## Ir3Al4 (Pnma), (011) surface
r²SCAN results
work function: 4.32 eV

## monoclinic Sn$_2$Na (C2/m)
HSE results
computed least direct gap: 0.45 eV
computed band gap with spin-orbit coupling: 0.15 eV

## LaGaSe2 (Pm)
r2SCAN+rVV10 results
net magnetic moment: 0.00 μB/atom

## Be2GeSiN4 (I-4), Li on Be's site
r2SCAN, against HSE06's band edges results
defect's deepest level, from the nearer band edge: 1.02 eV
dopant acceptor level above the valence-band top: 1.02 eV

## YIn(BO3)2 (R-3)
HSE results
computed band gap: 5.83 eV

## orthorhombic Ni$_4$YSi (221) (Cmmm), without spin polarization
r²SCAN results
surface energy: 2.05 J/m2

## trigonal GeSiTe$_3$ (P-31m), neutral germanium monovacancy
r2SCAN+rVV10 results
change of the net moment by a vacancy: 0.00 μB

## trigonal CsSbTeO$_6$ (P312)
HSE results
net magnetic moment: 0.00 μB/atom